Calculated properties

As measured, KO4I (I41/a) has a formation enthalpy of -467.2 kJ/mol (298 K). tetragonal scheelite KO4I was studied in SevenNet-0 (machine-learned potential), where its ΔE_f equals -0.79 eV/atom. As measured, SiC (F-43m) has a formation enthalpy of -62.7 kJ/mol (3C, 298 K). Within r2SCAN+D3(BJ), 3C-silicon carbide (F-43m, cubic) is found to have a ΔE_f of -0.38 eV/atom. Cu3Co (P4/mmm, tetragonal) was studied in DFT-r2SCAN (remark: doubtful: it includes the strain energy of another functional's geometry), where its ΔE_f equals 0.16 eV/atom. CoNiGeSi (Pm, monoclinic) was studied in LAK (remark: doubtful: it includes the strain energy of another functional's geometry), where its ΔE_f equals -0.09 eV/atom. Within rev-vdW-DF2, PtBrCl (Cc) is found to have a ΔE_f of -0.38 eV/atom. Zn4GeSiO8 (P3m1) was studied in SevenNet-0 (machine-learned potential), where its ΔE_f equals -1.71 eV/atom. MoPF (P-6m2, hexagonal) was studied in PBE+D3(BJ), where its ΔE_f equals -0.58 eV/atom. MgCd3Zn2O6 (P3m1, trigonal) (P3m1-ordered, unlike-pair fraction 12%) was studied in MACE-MPA-0 (machine-learned potential), where its ΔE_f equals -1.51 eV/atom. Within DFT-r2SCAN, SrAgSCl (P4/nmm, tetragonal) is found to have a ΔE_f of -1.59 eV/atom. Co2ZnAs (Fm-3m, cubic) was studied in DFT-PBE, where its ΔE_f equals -0.01 eV/atom. InAlBi2 (Pmmm, orthorhombic) was studied in PET-MAD-S 1.6 (machine-learned potential), where its ΔE_f equals 0.16 eV/atom. FeAlNAs (P3m1, trigonal) was studied in PET-OMat-S (machine-learned potential) (remark: not the ground state), where its ΔE_f equals 0.03 eV/atom. Within optB86b-vdW, Mg5Sn2O7 (C2/m) (remark: doubtful: it includes the strain energy of another functional's geometry) is found to have a ΔE_f of -2.39 eV/atom. GeSi4C4Sn (Imm2) was studied in DFT-r2SCAN (remark: doubtful: it includes the strain energy of another functional's geometry), where its ΔE_f equals 0.05 eV/atom. Within DFT-PBEsol, BaInO2I (Cmcm, orthorhombic) is found to have a ΔE_f of -1.90 eV/atom. Ga5AlP6 (Cm, monoclinic) was studied in PET-OMat-S (machine-learned potential), where its ΔE_f equals -0.45 eV/atom. Within DFT (LDA), La3Fe2AlO9 (Cmmm) (remark: doubtful: it includes the strain energy of another functional's geometry) is found to have a ΔE_f of -3.01 eV/atom. Within DFT-r2SCAN, Os2BSb (P21) (remark: doubtful: it includes the strain energy of another functional's geometry) is found to have a ΔE_f of 0.38 eV/atom. Experiment gives SrHfO3 (monoclinic) a formation enthalpy of -1827 kJ/mol. cubic SrHfO3 (Pm-3m) was studied in DFT-r2SCAN, where its ΔE_f equals -3.72 eV/atom. Within DFT (LDA), CoNi2Fe (I-4m2, tetragonal) (remark: doubtful: it includes the strain energy of another functional's geometry) is found to have a ΔE_f of -0.01 eV/atom. Within DFT-PBE, RbLiTa2O6 (Amm2, orthorhombic) is found to have a ΔE_f of -2.61 eV/atom. Within DFT-r2SCAN, lanthanum tantalate (LaTaO4) (Cmmm, orthorhombic) is found to have a ΔE_f of -3.30 eV/atom. Within r2SCAN+rVV10, MgFe2B2 (I4/mmm, tetragonal) (remark: not the ground state; doubtful: it includes the strain energy of another functional's geometry) is found to have a ΔE_f of -0.09 eV/atom. Au2Ag3In5Ga2 (Cm, monoclinic) was studied in DFT-PBEsol, where its ΔE_f equals -0.02 eV/atom.